Calculated properties

crystal; space group; case; functional; remark; result
PdGaSn(1 1 1) slab; F-43m, no. 216; slab: large; RPBE; -; "RPBE adsorption energy of C 4.27 eV; RPBE Ead(CH3) 0.61 eV; energy of adsorption of C minus that of CH3 using the Hammer–Hansen–Nørskov revised PBE (RPBE) functional 3.66 eV"
Sr3SbO(1 1 0) slab; Pm-3m, no. 221; -; RPBE; -; RPBE adsorption energy of C 4.09 eV
AuBe5-type ZrCu5; -; -; RPBE; -; RPBE adsorption energy of C 2.56 eV
IrPt4Cu9Ga2; Cmmm; (041) surface; RPBE; -; RPBE adsorption energy of C 2.49 eV
Mg2RhCu3; R-3m, no. 166; -; RPBE; +2.28 eV and +2.80 eV on other faces; RPBE adsorption energy of C 3.37 eV
Pt4Zn11Al(1 0 1) slab; P4/mmm, no. 123; slab: large; RPBE; -; "RPBE adsorption energy of C 3.43 eV; RPBE adsorption energy of O -0.50 eV; DFT-RPBE ΔΔE_ads(C − O) 3.92 eV"
Eu3Ni7B2(0001) slab; R-3m, no. 166; -; RPBE; -; RPBE adsorption energy of C 2.16 eV
LaNiGe(1 1 2) slab; I41md, no. 109; -; RPBE; -; RPBE adsorption energy of C 2.45 eV
BaAc2O4(1 3 0) slab; Cmcm, no. 63; -; RPBE; -; RPBE adsorption energy of C 4.54 eV
DyCu4Ag(1 1 1) slab; F-43m, no. 216; -; RPBE; -; RPBE adsorption energy of C 3.25 eV
ScPt4Zn3(1 0 4) slab; P4/mmm, no. 123; slab: large; RPBE; -; "RPBE adsorption energy of C 3.13 eV; RPBE adsorption energy of O -1.45 eV; DFT-RPBE ΔΔE_ads(C − O) 4.58 eV"
Pt19Ag6Au5B4(0 0 1) slab; Pm, no. 6; slab: large; RPBE; -; "RPBE adsorption energy of C 3.75 eV; RPBE Ead(CH3) 0.74 eV; energy of adsorption of C minus that of CH3 using the Hammer–Hansen–Nørskov revised PBE (RPBE) functional 3.01 eV"
CoGa3; Cmmm; (010) surface; RPBE; -; "RPBE adsorption energy of C 3.65 eV; RPBE Ead(CH3) 0.42 eV; energy of adsorption of C minus that of CH3 using the Hammer–Hansen–Nørskov revised PBE (RPBE) functional 3.23 eV"
SmPt4B; P6/mmm; (0001) surface; RPBE; -; "RPBE adsorption energy of C 2.21 eV; RPBE Ead(CH3) 0.44 eV; energy of adsorption of C minus that of CH3 using the Hammer–Hansen–Nørskov revised PBE (RPBE) functional 1.78 eV"
Mn5Ge3; I4/mcm; (101) surface, slab: large; RPBE; -; "RPBE adsorption energy of C 1.38 eV; RPBE adsorption energy of O -0.99 eV; DFT-RPBE ΔΔE_ads(C − O) 2.37 eV"
MgPd2Al2(2 0 1) slab; P4/mbm, no. 127; -; RPBE; -; "RPBE adsorption energy of C 2.82 eV; RPBE Ead(CH3) 0.64 eV; energy of adsorption of C minus that of CH3 using the Hammer–Hansen–Nørskov revised PBE (RPBE) functional 2.18 eV"
Co18Ni14IrCu11(0001) slab; R3m, no. 160; -; RPBE; -; RPBE adsorption energy of C 4.18 eV
Mn7Ni17Sn8(1 1 0) slab; Fm-3m, no. 225; -; RPBE; -; "RPBE adsorption energy of C 1.94 eV; RPBE adsorption energy of O -0.01 eV; DFT-RPBE ΔΔE_ads(C − O) 1.95 eV"
Ba2Zn2As2O; P-4m2; (112) surface; RPBE; -; RPBE adsorption energy of C 4.19 eV
ScPd6Sn; P4/mmm; (201) surface; RPBE; -; "RPBE adsorption energy of C 2.78 eV; RPBE Ead(CH3) 0.79 eV; energy of adsorption of C minus that of CH3 using the Hammer–Hansen–Nørskov revised PBE (RPBE) functional 2.00 eV"
Pd6In2B; Fm-3m; (111) surface, slab: large; RPBE; -; "RPBE adsorption energy of C 4.13 eV; RPBE Ead(CH3) 1.04 eV; energy of adsorption of C minus that of CH3 using the Hammer–Hansen–Nørskov revised PBE (RPBE) functional 3.10 eV"
LaCoSi(0 0 1) slab; P4/nmm, no. 129; -; RPBE; -; RPBE adsorption energy of C 2.74 eV
CoNiSi(0 1 3) slab; Pnma, no. 62; -; RPBE; -; "RPBE adsorption energy of C 2.27 eV; RPBE adsorption energy of O -0.16 eV; DFT-RPBE ΔΔE_ads(C − O) 2.43 eV"
PdInSn(1 0 1) slab; P42/mmc, no. 131; -; RPBE; -; "RPBE adsorption energy of C 4.56 eV; RPBE Ead(CH3) 0.88 eV; energy of adsorption of C minus that of CH3 using the Hammer–Hansen–Nørskov revised PBE (RPBE) functional 3.68 eV"
WSi(0 0 1) slab; P4/mmm, no. 123; slab: large; RPBE; -; "RPBE adsorption energy of C 1.65 eV; RPBE adsorption energy of O -0.27 eV; DFT-RPBE ΔΔE_ads(C − O) 1.92 eV"
RhPdGa; Pnma; (013) surface; RPBE; -; RPBE adsorption energy of C 2.36 eV
SrTiN2(0 0 1) slab; P4/nmm, no. 129; slab: large; RPBE; -; RPBE adsorption energy of C 2.96 eV
HoPd2Si(1 0 1) slab; Pnma, no. 62; -; RPBE; -; "RPBE adsorption energy of C 2.70 eV; RPBE Ead(CH3) 0.24 eV; energy of adsorption of C minus that of CH3 using the Hammer–Hansen–Nørskov revised PBE (RPBE) functional 2.46 eV"
Pr4Ni25; R-3m; (0001) surface; RPBE; -; "RPBE adsorption energy of C 1.99 eV; RPBE adsorption energy of O 0.25 eV; DFT-RPBE ΔΔE_ads(C − O) 1.74 eV"
Cr3Nb9S16(10-10) slab; P-6, no. 174; -; RPBE; -; RPBE adsorption energy of C 2.30 eV
BiRh2Te3(0 1 0) slab; Pc, no. 7; -; RPBE; -; "RPBE adsorption energy of C 4.43 eV; RPBE Ead(CH3) 0.97 eV; energy of adsorption of C minus that of CH3 using the Hammer–Hansen–Nørskov revised PBE (RPBE) functional 3.46 eV"
Mg2IrCu3(10-11) slab; R-3m, no. 166; -; RPBE; -; RPBE adsorption energy of C 2.56 eV